Simulation summary

A neutral P-site vacancy (V_P) (next to 4 Al) in ordered Ga₀.₂₅Al₀.₇₅P (Amm2) (32-site supercell) was studied in GW (G0W0@r2SCAN), where its calculated largest eigenvalue gap in the neighborhood of the Fermi level equals 1.146 eV and its calculated HOMO-LUMO gap equals 0.459 eV.
Within B1WC, SrTaNO2 (I4cm) is found to have a calculated largest eigenvalue gap in the neighborhood of the Fermi level of 2.649 eV and a calculated HOMO-LUMO gap of 2.649 eV. Measurements on SrTaNO2 (perovskite, I4/mcm) find an optical gap of 2.1 eV (powder, 298 K, diffuse reflectance onset).
Within HSE06 hybrid DFT, Al at the In position (Al_In) (next to 4 P) in In₂Ga₂P₃As (Cm) (1/8 substitution) is found to have a calculated largest eigenvalue gap in the neighborhood of the Fermi level of 1.421 eV and a calculated HOMO-LUMO gap of 1.421 eV.
Within r2SCAN meta-GGA, CdHgZn3Te5 (Cm) is found to have a calculated largest eigenvalue gap in the neighborhood of the Fermi level of 0.771 eV and a calculated HOMO-LUMO gap of 0.771 eV.
Within LMBJ, Na at the K position (Na_K) in K₂HfH₆ (P6̄2m) (1/12 substitution) is found to have a calculated largest eigenvalue gap in the neighborhood of the Fermi level of 5.513 eV and a calculated HOMO-LUMO gap of 5.513 eV.
Zn at the Zr position (Zn_Zr) in pyrochlore-type La₂Zr₂O₇ (1/8 substitution) was studied in DD-r2SCANH, where its calculated largest eigenvalue gap in the neighborhood of the Fermi level equals 4.307 eV, its calculated HOMO-LUMO gap equals 1.014 eV, its net spin magnetization integrated over the cell equals 2 μ_B and its largest single-site spin moment (m_max) equals 0.302 μ_B.
S at the N position (S_N) (site 2 of 3) in Ca₂MoN₃ (P1̄) (1/18 substitution) was studied in HSE06 hybrid DFT (remark: doubtful), where its calculated largest eigenvalue gap in the neighborhood of the Fermi level equals 1.256 eV.
Na₃Ca₃InP₄ (P6₃mc) was studied in PBEsol0, where its calculated largest eigenvalue gap in the neighborhood of the Fermi level equals 2.229 eV and its calculated HOMO-LUMO gap equals 2.229 eV.
Zn at the In position (Zn_In) (next to 4 P) in In₄AlP₄As (I4̄m2) (25% Zn doping) was studied in LAK, where its calculated largest eigenvalue gap in the neighborhood of the Fermi level equals 1.704 eV and its calculated HOMO-LUMO gap equals 0.000 eV.
Within HISS, a neutral Se-site vacancy (V_Se) (next to 1 Al) in a sheet of InAlSe₃ (45-site supercell) is found to have a calculated largest eigenvalue gap in the neighborhood of the Fermi level of 2.540 eV and a calculated HOMO-LUMO gap of 2.540 eV.
A neutral Te self-interstitial (Teᵢ) in RhTe₆Cl₃ (R3̄c) (40-site supercell) was studied in HSE06+D3(BJ), where its calculated largest eigenvalue gap in the neighborhood of the Fermi level equals 1.528 eV and its calculated HOMO-LUMO gap equals 1.528 eV.
Cd2HgZn3Se6 (Cm) was studied in HSE06 hybrid DFT, where its calculated largest eigenvalue gap in the neighborhood of the Fermi level equals 1.440 eV and its calculated HOMO-LUMO gap equals 1.440 eV.
A neutral H-site vacancy (V_H) in Sc₂CrH₆ (Fm3̄m) (36-site supercell) was studied in r2SCAN meta-GGA, where its calculated largest eigenvalue gap in the neighborhood of the Fermi level equals 0.562 eV and its calculated HOMO-LUMO gap equals 0.562 eV.
A neutral Cd self-interstitial (Cdᵢ) in CdSnCl₆ (R3̄) (32-site supercell) was studied in DD-r2SCANH (remark: doubtful), where its calculated largest eigenvalue gap in the neighborhood of the Fermi level equals 2.660 eV.
Ga at the Al position (Ga_Al) in AgAlSSe (I2₁2₁2₁) (1/8 substitution) was studied in HISS, where its calculated largest eigenvalue gap in the neighborhood of the Fermi level equals 3.158 eV and its calculated HOMO-LUMO gap equals 3.158 eV.
Within HSE03, Be2PN3 (Cmc21) is found to have a calculated largest eigenvalue gap in the neighborhood of the Fermi level of 6.087 eV and a calculated HOMO-LUMO gap of 6.087 eV.